Calculated properties

CdGaAsS [R3m], Gd on Cd's site, in the growth that favours it most by r2SCAN with HSE06 band edges (remark: further charges may be stable) => defect formation energy ΔHD,q (q = +1, EF = EV) 0.69 eV, defect formation energy ΔHD,q (q = 0, EF = EV) 2.07 eV
Rb₅IrO₆ [C2/m] by r2SCAN => Fermi-level DOS including spin-orbit effects 0.28 per eV per atom
CaPtGe₂ [Immm] by HSE06 + spin-orbit coupling => intrinsic Seebeck coefficient at 300 K with DOS scattering -6 uV/K, intrinsic Seebeck coefficient at 600 K with DOS scattering -11 uV/K
Ti₄NiAu [P4/mmm] by r2SCAN + spin-orbit coupling => m_orb(Ni) for M ∥ a 0.024 Bohr magnetons